crystal, symmetry, system, theory, remark, result
fluorite-type CoSi₂, -, sheared by +4.5% between the [001] and [110] axes, PET-MAD-S 1.6 (machine-learned potential), without LO-TO splitting, highest zone-center phonon frequency 322 cm⁻¹
ZrTi2S6, P-3m1, -, r2SCAN, -, calculated band gap 0.3 eV